Au [Im-3m] was studied in r²SCAN, where its interband ε2 (3 eV) equals 5.4 and its interband ε2 (5 eV) equals 4.3.
Al<sub>2</sub>YZn [Cmcm, #63] was studied in r²SCAN, where its interband ε2 (3 eV) equals 21 and its interband ε2 (5 eV) equals 6.7.